Computed values

DFT-r2SCAN gives Ta48MnSi15 (P1) a formation enthalpy of -0.4 eV/atom.
DFT-r2SCAN gives an Ir4 Nb1 Zn3(010) slab (C2/m, no. 12) a r²SCAN adsorption energy of H of -0.81 eV.
DFT-HSE06 gives LuAlO3 (LuAP) (P63cm, no. 185) a calculated bandgap energy of 5.6 eV.
DFT-r2SCAN predicts that Zr2RhB6 (Pbam) has a formation enthalpy of -0.8 eV/atom.